Q: What does r2SCAN+rVV10 on rescaled r2SCAN geometries give for F bound to the Ir vacancy in iridium oxide [P4_2/mnm, no. 136] (remark: not checked against measurements)?
A: The log10 of the vacancies per host atom needed to trap half of the F (100 °C) is -17.9, the log10 of the vacancies per host atom needed to trap half of the F (400 °C) is -10.1 and the log10 of the vacancies per host atom needed to trap half of the F (800 °C) is -6.5.